DFT results

Calculations on an isolated Cr⁰–Ag⁰ atom pair (lowest electronic state found, unrestricted calculation) with scalar-relativistic r²SCAN yield a net number of unpaired spins (0.7 Å apart) of 3, a net number of unpaired spins (0.8 Å apart) of 3, a net number of unpaired spins (0.9 Å apart) of 3, a net number of unpaired spins (1 Å apart) of 3, a net number of unpaired spins (1.1 Å apart) of 3 and a net number of unpaired spins (1.2 Å apart) of 3. Calculations on an isolated Kr⁰–Cs⁰ atom pair (lowest electronic state found, unrestricted calculation) with scalar-relativistic r²SCAN (remark: spin-contaminated, so the true ground state's may differ) yield a net number of unpaired spins (1.5 Å apart) of 1. Calculations on an isolated Be⁰–S⁰ atom pair (lowest electronic state found, unrestricted calculation) with scalar-relativistic CCSD(T) (remark: less sure, as one determinant describes the pair poorly; unlike r2SCAN's) yield a net number of unpaired spins (0.07 Å apart) of 0.00. Calculations on an isolated neutral Re–Re atom pair (lowest electronic state found, unrestricted calculation) with scalar-relativistic LDA (remark: unlike r2SCAN's) yield a net number of unpaired spins (0.45 Å apart) of 0.00, a net number of unpaired spins (1.4 Å apart) of 0.00, a net number of unpaired spins (1.5 Å apart) of 0.00, a net number of unpaired spins (1.6 Å apart) of 0.00 and a net number of unpaired spins (1.8 Å apart) of 0.00. With scalar-relativistic r²SCAN, we obtain for an isolated pair of neutral N and Bi atoms (lowest electronic state found, spin-unrestricted) a net number of unpaired spins (0.2 Å apart) of 2, a net number of unpaired spins (0.25 Å apart) of 2, a net number of unpaired spins (0.3 Å apart) of 2, a net number of unpaired spins (0.35 Å apart) of 2, a net number of unpaired spins (0.4 Å apart) of 2 and a net number of unpaired spins (0.45 Å apart) of 2. With scalar-relativistic r²SCAN, we obtain for an isolated Cl⁰–Mn⁰ atom pair (lowest electronic state found, unrestricted calculation) a net number of unpaired spins (0.5 Å apart) of 0.00, a net number of unpaired spins (0.6 Å apart) of 0.00, a net number of unpaired spins (0.7 Å apart) of 2, a net number of unpaired spins (0.8 Å apart) of 2, a net number of unpaired spins (0.9 Å apart) of 2 and a net number of unpaired spins (1 Å apart) of 4. Calculations on an isolated pair of neutral H and Ir atoms (lowest electronic state found, spin-unrestricted) with scalar-relativistic r²SCAN yield a net number of unpaired spins (0.3 Å apart) of 2, a net number of unpaired spins (0.35 Å apart) of 2, a net number of unpaired spins (0.4 Å apart) of 2, a net number of unpaired spins (0.45 Å apart) of 2, a net number of unpaired spins (0.5 Å apart) of 2 and a net number of unpaired spins (0.9 Å apart) of 2. Calculations on an isolated Ag⁰–Hg⁰ atom pair (lowest electronic state found, unrestricted calculation) with scalar-relativistic r²SCAN (remark: spin-contaminated, so the true ground state's may differ) yield a net number of unpaired spins (0.5 Å apart) of 1. With scalar-relativistic MP2, we obtain for an isolated Os⁰–Pb⁰ atom pair (lowest electronic state found, unrestricted calculation) (remark: unlike r2SCAN's) a net number of unpaired spins (0.45 Å apart) of 0.00, a net number of unpaired spins (1.6 Å apart) of 0.00, a net number of unpaired spins (2 Å apart) of 0.00 and a net number of unpaired spins (2.2 Å apart) of 0.00. With scalar-relativistic Hartree-Fock, we obtain for an isolated Pd⁰–Ba⁰ atom pair (lowest electronic state found, unrestricted calculation) (remark: unlike r2SCAN's) a net number of unpaired spins (0.7 Å apart) of 4, a net number of unpaired spins (0.8 Å apart) of 4 and a net number of unpaired spins (0.9 Å apart) of 2. Calculations on an isolated Al⁰–Ba⁰ atom pair (lowest electronic state found, unrestricted calculation) with scalar-relativistic r²SCAN yield a net number of unpaired spins (0.25 Å apart) of 3, a net number of unpaired spins (0.3 Å apart) of 3, a net number of unpaired spins (0.35 Å apart) of 3, a net number of unpaired spins (0.4 Å apart) of 3, a net number of unpaired spins (0.45 Å apart) of 1 and a net number of unpaired spins (0.5 Å apart) of 3. Calculations on an isolated Mg⁰–Sn⁰ atom pair (lowest electronic state found, unrestricted calculation) with scalar-relativistic r²SCAN yield a net number of unpaired spins (0.5 Å apart) of 0.00, a net number of unpaired spins (0.6 Å apart) of 0.00, a net number of unpaired spins (0.7 Å apart) of 0.00, a net number of unpaired spins (0.9 Å apart) of 2, a net number of unpaired spins (1 Å apart) of 2 and a net number of unpaired spins (1.1 Å apart) of 2. With scalar-relativistic Hartree-Fock, we obtain for an isolated Co⁰–W⁰ atom pair (lowest electronic state found, unrestricted calculation) (remark: unlike r2SCAN's) a net number of unpaired spins (0.4 Å apart) of 3, a net number of unpaired spins (0.5 Å apart) of 5, a net number of unpaired spins (0.7 Å apart) of 3, a net number of unpaired spins (1.1 Å apart) of 1, a net number of unpaired spins (1.2 Å apart) of 1 and a net number of unpaired spins (1.5 Å apart) of 1. With scalar-relativistic r²SCAN, we obtain for an isolated Cr⁰–As⁰ atom pair (lowest electronic state found, unrestricted calculation) a net number of unpaired spins (1.3 Å apart) of 5, a net number of unpaired spins (1.4 Å apart) of 3, a net number of unpaired spins (1.5 Å apart) of 3 and a net number of unpaired spins (1.6 Å apart) of 3. Calculations on an isolated Sc⁰–Tc⁰ atom pair (lowest electronic state found, unrestricted calculation) with scalar-relativistic r²SCAN yield a net number of unpaired spins (0.25 Å apart) of 2, a net number of unpaired spins (0.3 Å apart) of 2, a net number of unpaired spins (0.35 Å apart) of 4, a net number of unpaired spins (0.4 Å apart) of 4, a net number of unpaired spins (0.45 Å apart) of 0.00 and a net number of unpaired spins (0.5 Å apart) of 0.00. With scalar-relativistic r²SCAN, we obtain for an isolated pair of neutral Si and Sb atoms (lowest electronic state found, spin-unrestricted) a net number of unpaired spins (1.3 Å apart) of 1, a net number of unpaired spins (1.4 Å apart) of 1, a net number of unpaired spins (1.5 Å apart) of 1, a net number of unpaired spins (1.6 Å apart) of 1, a net number of unpaired spins (1.8 Å apart) of 1 and a net number of unpaired spins (2 Å apart) of 1. With scalar-relativistic r²SCAN, we obtain for an isolated Ta⁰–Au⁰ atom pair (lowest electronic state found, unrestricted calculation) a net number of unpaired spins (1.6 Å apart) of 4, a net number of unpaired spins (1.8 Å apart) of 4, a net number of unpaired spins (2 Å apart) of 4 and a net number of unpaired spins (2.2 Å apart) of 4. With scalar-relativistic PBE0, we obtain for an isolated Cr⁰–Y⁰ atom pair (lowest electronic state found, unrestricted calculation) (remark: unlike r2SCAN's) a net number of unpaired spins (0.3 Å apart) of 1 and a net number of unpaired spins (1.5 Å apart) of 3. With scalar-relativistic r²SCAN, we obtain for an isolated Cr⁰–W⁰ atom pair (lowest electronic state found, unrestricted calculation) a net number of unpaired spins (0.8 Å apart) of 0.00, a net number of unpaired spins (0.9 Å apart) of 0.00, a net number of unpaired spins (1 Å apart) of 0.00, a net number of unpaired spins (1.1 Å apart) of 0.00, a net number of unpaired spins (1.2 Å apart) of 0.00 and a net number of unpaired spins (1.3 Å apart) of 0.00. With scalar-relativistic CCSD(T), we obtain for an isolated pair of neutral Se and Y atoms (lowest electronic state found, spin-unrestricted) (remark: unlike r2SCAN's) a net number of unpaired spins (1.4 Å apart) of 1 and a net number of unpaired spins (1.5 Å apart) of 1. With scalar-relativistic r²SCAN, we obtain for an isolated Li⁰–Hg⁰ atom pair (lowest electronic state found, unrestricted calculation) a net number of unpaired spins (1.5 Å apart) of 1, a net number of unpaired spins (1.6 Å apart) of 1, a net number of unpaired spins (1.8 Å apart) of 1, a net number of unpaired spins (2 Å apart) of 1, a net number of unpaired spins (2.2 Å apart) of 1 and a net number of unpaired spins (2.4 Å apart) of 1. Calculations on an isolated pair of neutral Rb and Cs atoms (lowest electronic state found, spin-unrestricted) with scalar-relativistic r²SCAN yield a net number of unpaired spins (2 Å apart) of 0.00, a net number of unpaired spins (2.2 Å apart) of 0.00, a net number of unpaired spins (2.4 Å apart) of 0.00, a net number of unpaired spins (2.6 Å apart) of 0.00, a net number of unpaired spins (2.8 Å apart) of 0.00 and a net number of unpaired spins (3 Å apart) of 0.00. With scalar-relativistic MP2, we obtain for an isolated Zn⁰–Tl⁰ atom pair (lowest electronic state found, unrestricted calculation) (remark: unlike r2SCAN's) a net number of unpaired spins (1 Å apart) of 3. With scalar-relativistic r²SCAN, we obtain for an isolated Li⁰–W⁰ atom pair (lowest electronic state found, unrestricted calculation) a net number of unpaired spins (0.9 Å apart) of 1, a net number of unpaired spins (1 Å apart) of 1, a net number of unpaired spins (1.1 Å apart) of 1, a net number of unpaired spins (1.2 Å apart) of 1, a net number of unpaired spins (1.3 Å apart) of 1 and a net number of unpaired spins (1.4 Å apart) of 1. With scalar-relativistic CCSD(T), we obtain for an isolated Li⁰–Ar⁰ atom pair (lowest electronic state found, unrestricted calculation) (remark: unlike r2SCAN's) a net number of unpaired spins (0.05 Å apart) of 1, a net number of unpaired spins (0.07 Å apart) of 1 and a net number of unpaired spins (0.125 Å apart) of 1. With scalar-relativistic Hartree-Fock, we obtain for an isolated pair of neutral Be and Sn atoms (lowest electronic state found, spin-unrestricted) (remark: unlike r2SCAN's) a net number of unpaired spins (0.25 Å apart) of 2. Calculations on an isolated Li⁰–Mg⁰ atom pair (lowest electronic state found, unrestricted calculation) with scalar-relativistic r²SCAN yield a net number of unpaired spins (0.25 Å apart) of 3, a net number of unpaired spins (0.3 Å apart) of 3, a net number of unpaired spins (0.35 Å apart) of 3, a net number of unpaired spins (0.4 Å apart) of 1, a net number of unpaired spins (0.45 Å apart) of 1 and a net number of unpaired spins (0.5 Å apart) of 1. Calculations on an isolated pair of neutral Ne and Ba atoms (lowest electronic state found, spin-unrestricted) with scalar-relativistic LDA (remark: unlike r2SCAN's) yield a net number of unpaired spins (0.45 Å apart) of 2. With scalar-relativistic r²SCAN, we obtain for an isolated Sn⁰–Ir⁰ atom pair (lowest electronic state found, unrestricted calculation) a net number of unpaired spins (0.4 Å apart) of 1, a net number of unpaired spins (0.6 Å apart) of 1, a net number of unpaired spins (0.7 Å apart) of 1, a net number of unpaired spins (0.8 Å apart) of 1, a net number of unpaired spins (0.9 Å apart) of 1 and a net number of unpaired spins (1 Å apart) of 1. Calculations on an isolated Cl⁰–I⁰ atom pair (lowest electronic state found, unrestricted calculation) with scalar-relativistic r²SCAN yield a net number of unpaired spins (0.7 Å apart) of 4, a net number of unpaired spins (0.8 Å apart) of 4, a net number of unpaired spins (0.9 Å apart) of 2, a net number of unpaired spins (1 Å apart) of 0.00, a net number of unpaired spins (1.1 Å apart) of 0.00 and a net number of unpaired spins (1.2 Å apart) of 0.00. Calculations on an isolated Fe⁰–Pb⁰ atom pair (lowest electronic state found, unrestricted calculation) with scalar-relativistic r²SCAN (remark: spin-contaminated, so the true ground state's may differ) yield a net number of unpaired spins (2 Å apart) of 2, a net number of unpaired spins (2.2 Å apart) of 2 and a net number of unpaired spins (2.4 Å apart) of 2. With scalar-relativistic LDA, we obtain for an isolated Mg⁰–Mo⁰ atom pair (lowest electronic state found, unrestricted calculation) (remark: unlike r2SCAN's) a net number of unpaired spins (0.45 Å apart) of 0.00 and a net number of unpaired spins (1.6 Å apart) of 2.